Simulation summary

When an In atom (bonded to 5 O; 3.54 Å from the defect) at an O vacancy (charge +2; the missing O was bonded to 2 In and 1 Zn; nearest metals In at 2.2 Å, Zn at 2.3 Å, In at 2.4 Å, Ga at 3.2 Å and In at 3.5 Å) in amorphous InGaZnO4 of low density (4.75 g/cm³) is calculated with r2SCAN meta-GGA (remark: such values missed their lab check, which had only other elements; a learned potential made the glass; includes a lasting rearrangement of the glass), the ¹¹⁵In NQCC (C_Q) is 358 MHz and the EFG tensor asymmetry is 0.38.